Simulation summary

At the HISS level, interstitial-type H defect near the boundary of non-crystalline Al$_2$O$_3$ on non-crystalline InGaZn$_4$O$_7$ (6.9 Å inside a-InGaZn$_4$O$_7$ from interface 2, coordinated by 1 O (q = +1) or by 1 In and 1 Zn (q = -1)) (remark: one site in one model; shallow levels aren't counted; includes a wider rearrangement of the stack) shows a stable charge q between the valence and conduction band edges of a-InGaZn$_4$O$_7$ of 1 e.
At the r2SCAN meta-GGA level, missing O atom near the interface of amorphous HfO$_2$ with amorphous InGaZn$_4$O$_7$ (a-InGaZn$_4$O$_7$ side, 4.0 Å from interface 1, local coordination 1 In + 3 Zn) (remark: one site in one model; shallow levels aren't counted; a nearby site is lower; a lower state of another sort isn't counted; a lower structure may be missing) shows a stable charge q between the valence and conduction band edges of a-InGaZn$_4$O$_7$ of 2 e.